First-principles data

r2SCAN meta-GGA run on LiO5SiTa (space group C2/c) (remark: has imaginary modes) finished: phonon ω_min (imaginary modes negative) = -162 cm-1, phonon cut-off frequency ν_max = 1098 cm-1, highest long-wavelength LO phonon frequency ωLO = 1075 cm-1
r2SCAN meta-GGA run on Na8O18Si6Sn (space group R-3m) (remark: has imaginary modes) finished: phonon ω_min (imaginary modes negative) = -98 cm-1, phonon cut-off frequency ν_max = 1182 cm-1, highest long-wavelength LO phonon frequency ωLO = 1182 cm-1
r2SCAN meta-GGA run on Ba4RhAuZn2 (space group P-6m2) finished: ħω_p,a = 2.1 eV, plasma energy along the c axis = 2.1 eV
r2SCAN + SOC run on CdIn4Sb4Se (space group R3m), electrons (remark: The undoped crystal's own electrons and holes change the coefficient by 10 μV/K or more up to 10¹⁸ per cm³ at 300 K, up to 10¹⁸ at 600 K and up to 10¹⁹ at 900 K, and the second set's often at heavier doping and lower temperature too. Those values hang on the gap, and on giving electrons and holes the same relaxation time. r2SCAN can close a real gap. HSE06 gives these bands a gap of 0.09 eV) finished: Seebeck coefficient α for a doping density of 1e+18/cm³ at 900 K = -68 μV K⁻¹, Seebeck coefficient α for a doping density of 1e+19/cm³ at 900 K = -104 μV K⁻¹
r2SCAN meta-GGA run on FeGaIrTi (space group F-43m), for T = 600 K finished: wavenumber below which vibrational modes carry 50% of the heat current = 87 cm-1, wavenumber below which vibrational modes carry 90% of the heat current = 196 cm-1
r2SCAN meta-GGA run on Ga2GeO4 (space group Ama2) finished: largest component of the Pockels tensor = 4.88 pm/V, maximum electro-optic figure of merit n³r = 34.1 pm/V, maximum electro-optic figure of merit n³r/ε (ε along the field) = 3.23 pm/V
r2SCAN meta-GGA run on BiCuO3 (space group Pnma) finished: static dielectric constant κ = 16.2
r2SCAN+rVV10 run on barium aluminum sulfide (BaAl2S4) (space group I422), for T = 600 K finished: frequency at which the normalised accumulated lattice thermal conductivity for 100 nm crystallites reaches 50% = 87 cm-1, frequency at which the normalised accumulated lattice thermal conductivity for 100 nm crystallites reaches 90% = 276 cm-1
r2SCAN meta-GGA run on CrSbS (space group P213) finished: vibrational free energy at 50 K = 37 meV atom⁻¹, vibrational free energy at 100 K = 34 meV atom⁻¹, vibrational free energy at 200 K = 18 meV atom⁻¹, vibrational free energy at 298 K = -7 meV atom⁻¹, vibrational free energy at 600 K = -129 meV atom⁻¹, vibrational free energy at 1000 K = -348 meV atom⁻¹
PBEsol + SOC run on orthorhombic tungsten diphosphide finished: Drude plasma frequency = 2.3 eV, rms Fermi velocity √⟨v_F²⟩ = 0.38 ×10⁶ m/s, electron–phonon coupling-weighted log-average phonon energy ħω_log = 26 meV, Allen–Dynes root-mean-square phonon frequency ω2 = 32 meV, λ⟨(ħω)²⟩ = 220 meV², phonon energy ħω where cumulative λ(ω) reaches λ/2 = 22 meV
r2SCAN meta-GGA run on Y2ZnTiO6 (space group R3), at 600 K finished: third- to second-order force ratio F3/F2 in percent at classical thermal displacements = 22, percentage contribution of four-phonon processes to the scattering of heat-carrying phonons = 14, percentage of κ_lat carried by phonon coherences = 27
r2SCAN meta-GGA run on Bi2MgPt2Zr (space group I-42d), for T = 600 K finished: wavenumber below which vibrational modes carry 50% of the heat current = 38 cm-1, wavenumber below which vibrational modes carry 90% of the heat current = 72 cm-1